Simulation summary

Calculations on a lithium interstitial defect (Li<sub>i</sub>) in neodymium aluminate in Cmcm, no. 63 with the study of a defect (r2SCAN, against HSE06's band edges) yield a defect formation enthalpy at mid-gap E<sub>F</sub> under the growth conditions most favourable to the defect of -0.41 eV and a formation energy of interstitial Li at mid-gap, referenced to elemental Li of -1.23 eV.
With the study of a defect (r2SCAN+rVV10, against HSE06's band edges, with one trapped carrier's self-interaction removed), we obtain for lithium replacing magnesium (Li<sub>Mg</sub>) in Br<sub>36</sub>Mg<sub>6</sub>PdTi<sub>5</sub> in P321, no. 150 a defect formation enthalpy at mid-gap E<sub>F</sub> under the growth conditions most favourable to the defect of 0.40 eV.
With the study of a defect (r2SCAN, against HSE06's band edges), we obtain for a hydrogen interstitial defect (H<sub>i</sub>) in La<sub>3</sub>O<sub>6</sub>Sc in R-3, no. 148 a defect formation enthalpy at mid-gap E<sub>F</sub> under the growth conditions most favourable to the defect of 0.90 eV.
With the study of a defect (r2SCAN+rVV10, against HSE06's band edges), we obtain for interstitial H in MgBeC in P4/nmm a defect formation enthalpy at mid-gap E<sub>F</sub> under the growth conditions most favourable to the defect of 2.01 eV.
Calculations on the beryllium self-interstitial (Be<sub>i</sub>) in Be<sub>2</sub>GaN<sub>4</sub>P in Pmn2<sub>1</sub>, no. 31 with the study of a defect (r2SCAN, against HSE06's band edges) yield a defect formation enthalpy at mid-gap E<sub>F</sub> under the growth conditions most favourable to the defect of 4.80 eV and a ΔE<sub>f</sub> of the interstitial (E<sub>F</sub> at mid-gap, μ of the pure element) of 3.60 eV.
Calculations on interstitial H in Ba3HfO5 in Amm2 with the study of a defect (r2SCAN, against HSE06's band edges) yield a defect formation enthalpy at mid-gap E<sub>F</sub> under the growth conditions most favourable to the defect of 0.19 eV.
Calculations on a hydrogen interstitial defect (H<sub>i</sub>) in BeTe<sub>2</sub>Zn in I-42d, no. 122 with the study of a defect (r2SCAN, against HSE06's band edges) yield a defect formation enthalpy at mid-gap E<sub>F</sub> under the growth conditions most favourable to the defect of 1.86 eV.
With the study of a defect (r2SCAN+rVV10, against HSE06's band edges, with one trapped carrier's self-interaction removed), we obtain for yttrium replacing calcium (Y<sub>Ca</sub>) in Ca<sub>4</sub>CdO<sub>5</sub> in I4/m, no. 87 a defect formation enthalpy at mid-gap E<sub>F</sub> under the growth conditions most favourable to the defect of -0.20 eV.
With the study of a defect (r2SCAN+rVV10, against HSE06's band edges), we obtain for interstitial H in K2PdAs2 in Cmcm a defect formation enthalpy at mid-gap E<sub>F</sub> under the growth conditions most favourable to the defect of 1.33 eV.
Calculations on Ge on As's site in Al7As4PS3 in Pmc21 with the study of a defect (r2SCAN+rVV10, against HSE06's band edges, with one trapped carrier's self-interaction removed) yield a defect formation enthalpy at mid-gap E<sub>F</sub> under the growth conditions most favourable to the defect of 0.75 eV.
Calculations on P on Se's site in Be3Se2S in Cmc21 with the study of a defect (r2SCAN+rVV10, against HSE06's band edges, with one trapped carrier's self-interaction removed) yield a defect formation enthalpy at mid-gap E<sub>F</sub> under the growth conditions most favourable to the defect of 0.15 eV.
Calculations on interstitial H in BaMgSbF in P4/nmm with the study of a defect (r2SCAN+rVV10, against HSE06's band edges) yield a defect formation enthalpy at mid-gap E<sub>F</sub> under the growth conditions most favourable to the defect of 1.57 eV.